amorphous SiO2 with an OH density of 4.1 per nm², holding the product of O-H* + WCl5 → O-WCl4* + HCl, H2 adsorbed, supercell area of 1.45 nm² by transition-state theory on optB88-vdW//r2SCAN+rVV10 (remark: not checked against measurements; one patch of a glass that a learned potential made; the precursor's own reaction is doubtful; the slab has a lower form) → log10 of the molecular desorption rate constant in s⁻¹ at 150 °C 12.5, log10 of the molecular desorption rate constant in s⁻¹ at 250 °C 12.5, log10 of the molecular desorption rate constant in s⁻¹ at 350 °C 12.5, log10 of the molecular desorption rate constant in s⁻¹ at 450 °C 12.5
bare Cu(100) surface, tricarbonyl(trimethylenemethane)ruthenium adsorbed on a full inhibitor layer of (dimethylamino)trimethylsilane (bound by SiMe3(NMe2) → SiC5H14N* + ½ H2; 2.0 per nm²), supercell area of 1.01 nm² by transition-state theory on optB88-vdW//r2SCAN+rVV10 (remark: not checked against measurements; with estimated vibrations) → log10 of the molecular desorption rate constant in s⁻¹ at 150 °C 10.1, log10 of the molecular desorption rate constant in s⁻¹ at 250 °C 11.5, log10 of the molecular desorption rate constant in s⁻¹ at 350 °C 12.5
bare W(110), Mo(CO)6 adsorbed on a full inhibitor layer of (dimethylamino)dimethyl(octyl)silane (bound by SiMe2(nOct)(NMe2) → SiC11H26N* + CH3*; 1.3 per nm²), less one molecule per cell,, 1.48 nm² cell by transition-state theory on optB88-vdW//r2SCAN+rVV10 (remark: not checked against measurements; with estimated vibrations) → log10 of the molecular desorption rate constant in s⁻¹ at 150 °C 10.6, log10 of the molecular desorption rate constant in s⁻¹ at 250 °C 12.4
clean (100) surface of TiN, (cyclopentadienyl)tris(dimethylamido)zirconium adsorbed on a full inhibitor layer of butanethiol (bound by BuSH → C4H9S* + ½ H2; 5.6 per nm²), less one molecule per cell,, supercell area of 1.78 nm² by transition-state theory on optB88-vdW//r2SCAN+rVV10 (remark: not checked against measurements; its electronic state is in doubt; the reference layer relaxed to a lower form; with estimated vibrations) → log10 of the molecular desorption rate constant in s⁻¹ at 150 °C 10.3, log10 of the molecular desorption rate constant in s⁻¹ at 250 °C 12.0, log10 of the molecular desorption rate constant in s⁻¹ at 350 °C 13.1